First-principles data

HSE06 on r²SCAN geometries predicts that an O atom (bonded to 2 Ga and 1 Zn; 3.07 Å from the defect) at interstitial H (charge -1; as H on metal; nearest metals Ga at 1.6 Å, Ga at 1.9 Å, Ga at 2.6 Å, Zn at 2.7 Å and Zn at 3.2 Å) in non-crystalline Ga-Zn oxide of metal composition Ga:Zn = 2:1 (remark: such values missed their lab check; a learned potential made the glass; usually not the lowest form at this charge) has a quadrupole coupling C_Q of ¹⁷O of 5.62 MHz.
ωB97M-V//r²SCAN+rVV10 predicts that CF₂ adsorbed on H-terminated 4H-SiC(0001), with one H on each top Si atom (coverage 1.02 per nm², reacted: CHF2 (with H from the surface, on Si)) (remark: not checked against measurements; other products may be lower) has a reactive adsorption energy from the gas (negative if exothermic) of -2.36 eV.
r²SCAN+rVV10 gives aniline adsorbed on hydroxylated monoclinic ZrO2(-111), with 4.5 bridging OH per nm² (coverage 0.75 per nm², intact) (remark: not checked against measurements; a bond of the surface opens) an adsorption energy (negative if bound) of -1.47 eV.
r2SCAN predicts that a Zn atom (bonded to 4 O; 2.49 Å from the defect) at an O vacancy (charge +2; the missing O was bonded to 4 Zn; nearest metals Zn at 2.4 Å, Zn at 2.5 Å, Zn at 2.5 Å, Zn at 2.6 Å and Zn at 2.8 Å) in non-crystalline In-Zn oxide of metal composition In:Zn = 1:3 (remark: not checked against measurements; a learned potential made the glass; without the cell's charged background, about 0.2 eV higher per unit of positive charge; with the core hole its sign may differ) has an initial-state Zn 1s binding-energy shift (relative to its element's mean in the defect-free film) of 0.69 eV and an initial-state Zn 1s binding-energy shift (relative to the same atom without the defect) of 0.74 eV.
RPBE//rev-vdW-DF2 gives CH₃C(CH)CH₃ adsorbed on the Al-terminated Al₃Ti(110) surface (remark: the same calculation in rev-vdW-DF2 missed its lab check) a formation energy (against CH4(g) and H2(g)) of 4.30 eV.
B2GP-PLYP-D3(BJ)//ωB97X-D3(BJ) gives the gas-phase dissociation Cp → C5H4 (SMILES [C]1C=CC=C1) + H (parent molecule: cyclopentadienyl radical) (remark: not checked against measurements) a bond dissociation energy at 0 K of 4.78 eV.
r2SCAN predicts that ZrO₂ (polar orthorhombic, Pca2_1) co-doped with La on 6.25% and Ti on 3.12% of cation sites, with charge-compensating vacancies on 1.56% of the O sublattice (stress-free, one quasi-random Zr29La2TiO63 cell, uniform polarization reversal with the polar and spacer layers swapping roles) (remark: not checked against measurements) has a switching barrier of 22.7 meV per formula unit, an energy of the reversed state relative to the start, with the dopants left in place of -1.6 meV per formula unit and a spontaneous polarization (half the charge switched along c) of 44.7 μC/cm².
r²SCAN+rVV10 predicts that individual Al atom on free-standing graphene with a pore-6 defect (six atoms of one ring removed), its 6 edge atoms each decorated with a single H (remark: this method missed its lab check) has a binding energy (at its deepest site, against the free atom, positive if bound) of 1.33 eV, an energy relative to the free atom (at the transition state for passing through) of 0.21 eV, an energy relative to bulk Al (at its deepest site) of 2.40 eV, an energy relative to bulk Al (at the transition state for passing through) of 3.95 eV, an energy relative to an adatom on the pristine sheet (at its deepest site) of -0.26 eV and an energy relative to an adatom on the pristine sheet (at the transition state for passing through) of 1.29 eV.